Task: estimate the TASK result for Ga on Si's site near the interface of Si3N4 on the polar faces of Al0.25Ga0.75N (0.8 Å into the amorphous Si3N4 from interface 2, the N face, (000-1), of Al0.25Ga0.75N against Si3N4, at a site bonded to 4 N) (remark: one site in one model; shallow levels aren't counted).
Answer: stable charge with the Fermi level at the VBM of Al0.25Ga0.75N 0.00 e and stable charge with the Fermi level at the CBM of Al0.25Ga0.75N -1 e

Q: What does TASK give for N replacing O near the interface of SiO2 on the polar Al0.25Ga0.75N surfaces (a-SiO2, 1.3 Å from interface 1 on metal-polar Al0.25Ga0.75N(0001), 1 Ga + 2 Si nearest neighbours) (remark: one site in one model; shallow levels aren't counted)?
A: The stable charge with the Fermi level at the VBM of Al0.25Ga0.75N is 0.00 e and the stable charge with the Fermi level at the CBM of Al0.25Ga0.75N is -1 e.